[r2SCAN+rVV10] single Rh adatom on monolayer MoS2 (remark: this method missed its lab check on barriers): surface migration energy by the hopping mechanism, easiest direction = 0.774 eV
[rev-vdW-DF2] SnMe(NMe2)3 adsorbed on bare Cu(111), coverage 0.67 per nm², intact (remark: the same calculation in r2SCAN+rVV10 missed its lab check; at best metastable, as a reacted form is lower in r2SCAN+rVV10): binding energy to the surface (negative if bound) = -2.07 eV